With r²SCAN, we obtain for diffusion of the interstitial H along the coincidence interface of Al3Sc(111) with N-terminated wurtzite AlN(000-1) (lattices matched 4:13 by surface cells, in-plane rotation 13.9°, AlN lattice strained to fit by 3.2% and 3.2%) (remark: this method missed its lab check; an idealized interface) a segregation energy relative to the same defect in bulk Al3Sc (negative = favourable) of -1.02 eV.